Calculations on hexagonal AuTi6As2 (#189) with PBEsol yield a formation energy of -0.68 eV per atom. Calculations on orthorhombic AlZr2Si2 (#71) with LDA yield a formation energy of -0.84 eV per atom.